Computed values

In₄Se₃S (space group P3m1, #156) by PET-OMAD-S+D3(BJ) (machine-learned potential) → bulk modulus B0 36 GPa